Simulation summary

[ωB97M-V//r2SCAN+rVV10] EtSH adsorbed on β-Si3N4(0001) with 6.0 Cl and 6.0 NH per nm², adsorbed as the whole molecule, 0.67 per square nanometre (remark: not checked against measurements): ΔE_ads (negative means binding) = -0.31 eV
[PBEsol] Si(100)-(2×1) with the dangling bond of each dimer atom saturated by H, band of the N-C stretch of CH2 bonded to C and N (mixed with the N-C stretch of CH3 bonded to N; the higher in wavenumber of 2 such; 3 modes per cell) at the reacting site after the step Si-H* + Hf(NEtMe)4 → Si-Hf(NEtMe)3* + HNEtMe, 1.2 nm² surface cell (remark: not checked against measurements; the product may have lower forms): absolute IR intensity A per cell (E-field perpendicular to the surface) = 8.6 km/mol
[r2SCAN] baddeleyite (zirconia), Tc-for-Zr substitution (TcZr), overall spin moment 2 μB when the defect charge is -3, 1 μB when it is -4, metastable arrangement when it is -3 (remark: one charge is never the lowest (negative U); such values missed their lab check): relaxation energy in charge state -3, from the equilibrium geometry of charge state -4 = 1.36 eV
[r2SCAN+rVV10] anatase TiO2(001) after fluorination to 4.7 terminal F per nm², etch step *TiF + HCl(g) → *TiF-Cl + H (on 1 O) (HCl splitting its H-Cl bond), 1.28 nm² supercell: bond distance of the new Ti–Cl bond in the final state = 2.24 Å
[PBEsol on HSE06 geometries] alpha-alumina (space group R-3c), N–Cu defect pair (N_O–Cu_i), charge -1, spin 1/2, about C1 symmetry, nucleus: Al with 5 O at 1.79 to 2.08 Å and 1 Cu at 2.12 Å, with the most spin (remark: this charge is never the stable one): ²⁷Al CQ = -16.9 MHz, N↑ − N↓ in the atom's Voronoi cell = 0.189 electrons
[r2SCAN] ZB indium phosphide, Cr-for-In substitution (CrIn), most stable configuration of each charge state: relaxation volume for q = -1, EF at the VBM = -9.6 Å3, relaxation volume of the defect with charge -1, electron chemical potential at the CBM = -23.3 Å3, minimum dE_f/dε over defect orientations for biaxial tensile strain in the (001) plane, q = -1, EF at the VBM = -21 meV/%, maximum dE_f/dε over defect orientations for biaxial tensile strain in the (001) plane, q = -1, EF at the VBM = 67 meV/%, strain derivative of the defect formation energy for uniaxial stress along [110] (tensile strain positive), charge state -1, EF at the VBM, minimum over defect orientations = -11 meV/%, max ∂E_form/∂ε for [110] uniaxial stress, tension positive, maximum taken over orientations, charge state q = -1, εF = VBM = 33 meV/%
[PBEsol] α-cristobalite SiO2(101) with a single-silanol density of 4.9 nm⁻², band of the Hf-O stretch of OH bonded to Hf (mixed with the motion of the slab's own bonds; the highest in wavenumber of 3 such; one mode per cell) at the reacting site before the step Hf-O-H* + GaMe3 → Hf-O-GaMe2* + CH4 (earlier: HfCl4 binds at O-H and loses Cl as HCl, then H2O replaces the grafted group's Cl with OH, releasing HCl (three times)), 1.6 nm² surface cell (remark: not checked against measurements; less sure, as it couples to atoms that were held; rough, from few k-points): per-cell infrared absorption intensity summed over x and y in the surface plane = 100 km/mol
[HSE06 (partly with r2SCAN force constants) + T-matrix and Boltzmann transport] β-Ga2O3 (space group C2/m), interstitial Zn, charge +2, no free-carrier scattering, averaged over directions (remark: the same calculation in r2SCAN missed its lab check on dopants that give free carriers; the defect's scattering is probably a little low): kL (300 K, defect conc. 1e17 cm⁻³) = 16.2 W/m·K, lattice thermal conductivity κL (300 K, 1e18 defects/cm³) = 16.2 W/m·K, κph (T = 300 K, n_def = 1 × 10¹⁹ cm⁻³) = 15.5 W/m·K, κph (T = 300 K, N_def = 1 × 10²⁰ cm⁻³) = 11.8 W/m·K, 300 K lattice thermal conductivity at a defect density of 1E21 cm-3 = 6.08 W/m·K
[PBEsol ΔSCF on r2SCAN+rVV10 geometries] clean (0001) surface of ruthenium, surface Ru atom (bonded to 9 Ru, and to 2 C of the adsorbate; level with the adsorbate-free surface's top heavy atom; one of 3 alike) beside intact adsorbed NiCp2, surface coverage 0.99 nm⁻² (remark: its lab check passed, but had no case like this; partly dissociated, with a bond stretched by over 18%): Ru 3d5/2 core-level binding energy relative to EF (calibrated against one experimental peak) = 279.73 eV, Ru 3d5/2 binding energy shift relative to the substrate peak = -0.26 eV
[r2SCAN] non-crystalline In–Ga–Zn oxide with [In]:[Ga]:[Zn] = 3:1:1, O atom (bonded to 3 In at 2.10 to 2.16 Å), sample 8, generated by quenching, no defect introduced (remark: such values missed their lab check; a learned potential made the glass): ¹⁷O NMR quadrupolar coupling parameter C_Q = 4.78 MHz, asymmetry parameter of the nuclear quadrupole interaction = 0.68
[transition-state theory on PBEsol with r2SCAN+rVV10's prefactor] B adatom on W(100) (remark: the same calculation in r2SCAN+rVV10 missed its lab check on barriers): site-to-site jump frequency per path along the easiest direction at 25 °C = 2.3e-23 s⁻¹, site-to-site jump frequency per path along the easiest direction at 100 °C = 3.7e-16 s⁻¹, site-to-site jump frequency per path along the easiest direction at 250 °C = 6e-08 s⁻¹, site-to-site jump frequency per path along the easiest direction at 400 °C = 0.0022 s⁻¹
[PBEsol] amorphous InGaZnO4 with 6.9 OH/nm², band of the Al-O stretch of O bonded to Al, C and Ga (mixed with the skeletal bend at O bonded to Al, C and Ga; one mode per cell) at the reacting site after the step O-AlMe(OiPr)* + H2O → O-Al(OH)(OiPr)* + CH4 (earlier: AlMe2(OiPr) monomer binds at O-H and loses Me as CH4), 1.2 nm² surface cell (remark: not checked against measurements; one small patch, and a learned potential made the glass; the product may have lower forms): absolute IR intensity A per cell (E-field perpendicular to the surface) = 3.5 km/mol
[r2SCAN] cubic rocksalt (B1) GaN with beryllium and silicon substituting 12.5% and 12.5% of the cations, respectively, zero pressure, one Ga36Be6Si6N48 SQS (remark: not checked against measurements): unit-cell edge length a = 4.174 Å
[ωB97X-D3(BJ)] gas-phase ligand exchange WOF4 + Al(N(CH3)2)3 → WO(N(CH3)2)F3 + Al(N(CH3)2)2F: distance between the newly bonded W and N atoms in the first product = 1.90 Å, MBO of the newly formed W–N bond in product 1 = 1.28, net atomic charge of W in the first product by Hirshfeld partitioning = 0.88 e, Al–F internuclear separation for the new bond in the second-listed product = 1.66 Å, Al–F Mayer bond order in the second product (new bond) = 1.05, q(Al) (Hirshfeld, second product) = 0.64 e
[RPBE//rev-vdW-DF2] the reaction SiCl4* → SiCl3* + Cl* on Si-terminated tetragonal MoSi2(112) precovered with 2.4 (CH3)3CN per nm², 1.65 nm² cell (remark: the barrier may be too high, as the path starts above the reactants' lowest state; the surface itself rearranges; the layer rearranges into a higher form than its reference, and a lower one may exist; the barrier may be too low, as DFT didn't follow the whole path; the reactant is unbound in this method, so this means little): ETS − EIS, with the adsorbed reactant as initial state = 1.86 eV
[HSE06] BN (space group F-43m), O on N's site next to a vacancy of N, charge +1, spin 1/2, about Cs symmetry, nucleus: B with 2 N at 1.56 Å and 1 B at 1.93 Å, with the most spin (remark: this charge is never the stable one): CQ(¹¹B) = 1.56 MHz, nuclear quadrupole coupling asymmetry η = 0.40, N↑ − N↓ in the atom's Voronoi cell = 0.341 electrons, site-projected net spin of s character (PAW sphere) = 0.014 electrons, PAW-sphere p spin population of the atom = 0.207 electrons